DFT results

the reaction CH2NH* → CHNH* + H* on Ru(10-11)
functional: rev-vdW-DF2
C–H distance in the transition state, breaking bond: 1.53 Å
magnitude of the imaginary vibrational wavenumber at the saddle point, slab kept rigid: 764 cm^-1
total net Bader charge of the adsorbed species in the TS geometry: -0.57 e
ZPE(TS) − ZPE(reactant state): -0.09 eV

CH₂CHC(O)CHCHCCH(a) → CHCHC(O)CHCHCCH(a) + H(a) on the Mo(110) facet
functional: rev-vdW-DF2
C–H distance in the transition state, breaking bond: 1.50 Å
magnitude of the imaginary vibrational wavenumber at the saddle point, slab kept rigid: 1048 cm^-1
total net Bader charge of the adsorbed species in the TS geometry: -2.66 e
ZPE(TS) − ZPE(reactant state): -0.12 eV